monoclinic Na<sub>2</sub>ZrSi<sub>4</sub>O<sub>11</sub> [C2/c, #15] by r²SCAN → heat of formation -3.01 eV/atom
rhombohedral zinc hexafluorosilicate [R-3, #148] by GGA-PBE → mean atomic volume 12.0 Å³ per atom
α-Sr2CrO4 [I4/mmm], double counting: following, kelvin: 600 by PBEsol+DMFT at 600 K → relative spectral weight of the magnetic ions at the poorer edge of that gap 0.0 %
monoclinic Mn<sub>2</sub>Ni<sub>4</sub>Zn [P2/m, #10] by r²SCAN → mean atomic volume 11.7 Å³ per atom
cubic RuPt<sub>3</sub> [Pm-3m, #221] by r²SCAN → energy gain of the FM state over the most stable alternative spin configuration -139 meV per magnetic atom
hexagonal niobium triiodide [P6<sub>3</sub>/mcm, #193] by a test of r2SCAN+rVV10's magnetic order (no splitting calculated) → average altermagnetic splitting ⟨ΔE⟩ from HSE06 0.000 eV
CsLiMg2Bi2 [Pmm2] by HSEsol → mean atomic volume 31.4 Å³ per atom
cubic Zn<sub>4</sub>InP [F-43m, #216] by HSE → mean atomic volume 59.8 Å³ per atom